unimolecular gas-phase decomposition of HfCl(OH) to HfCl + OH by B2GP-PLYP-D3(BJ)//ωB97X-D3(BJ) (remark: not checked against measurements; the spin-orbit correction may lower a closed shell slightly too much; spin-contaminated) -> bond cleavage energy at 0 K 5.84 eV
aqueous half-reaction [Sn(OH)2(H2O)4]²⁺ + 2 H⁺ + 2 e⁻ ⇌ [Sn(H2O)5]²⁺ + H2O by PBE0-D3(BJ)/SMD//B3LYP-D4 with no outer waters (remark: the same calculation in ωB97M-V/SMD missed its lab check; the method's mean absolute error on like measurements is 0.38 V) -> E⁰ vs. standard hydrogen electrode 0.58 V
CoSi2 [Fm-3m], interstitial C, having pushed one Co off its site by PBEsol + defect scattering theory (remark: not checked against measurements; less reliable, as a host atom has left its site) -> residual resistivity per atomic percent in the dilute limit 14.9 μΩ cm per at.%
gas-phase reaction ZnCl2(C2H4) → ZnCl2 + C2H4 by a collision-limit estimate on ωB97M(2)//PBE0-D3(BJ) (remark: not checked against measurements; a ligand is only loosely held) -> log10 of the upper limit to the high-pressure-limit rate constant (s⁻¹) at 200 °C 12.5
CHC(O)CHCCHC on Ru(0001) by rev-vdW-DF2 -> shortest C-Ru distance (adsorbate C, surface Ru) 1.99 Å, shortest O-Ru distance (adsorbate O, surface Ru) 2.03 Å, longest C–C bond in the adsorbed species 1.47 Å, intra-adsorbate C–O bond length 1.32 Å
single Li interstitial in amorphous sp² BN, total charge +1, sample mean over the set of cells by r²SCAN (remark: not checked against measurements; the glass is a bond-switching model) -> barrier for 10 Å migration out of its deepest site 1.42 eV
Pt(001)/P4mm-PbTiO3(001)/Pt(001) junction in short circuit, 16 cation planes thick, ending in TiO2 below and PbO above, fcc Pt strained to fit the film, abrupt single-domain model, at the bottom electrode by RPBE on r2SCAN+rVV10 geometries (remark: the same calculation in r2SCAN+rVV10 missed its lab check; a band edge is near the Fermi level in r2SCAN+rVV10, so carriers may spill into the film; includes any change in the interface's bonding) -> ferroelectric modulation of the electron barrier height (polarisation away from minus towards the electrode) 0.87 eV
bond scission of adsorbed MoOI2 that gives MoI2* and O* on molybdenum (321) by optB88-vdW//rev-vdW-DF2 (remark: this method puts whole depositions too far uphill; a bond is so stretched that an adsorbate may be little more than its pieces) -> ΔE_rxn (species adsorbed separately) -0.29 eV